[HSE06] MnFe2Co (110) surface in Pmm2, #25, 7.9-Å-thick slab: WF = 3.9 eV
[HSE06] TiNb3Si2 in Fmm2, #42 (remark: doubtful: it includes the strain energy of another functional's geometry): mixing energy relative to Ti2Si and Nb2Si in the I4/mcm structure = -13.63 meV per atom
[HSE06] AgCu (101) surface in P4/nmm, #129, 8.3-Å-thick slab: computed bandgap = 0.0 eV
[PBEsol] Rb2MgZn2Se4 in C2/m, #12: bulk elastic modulus = 30 GPa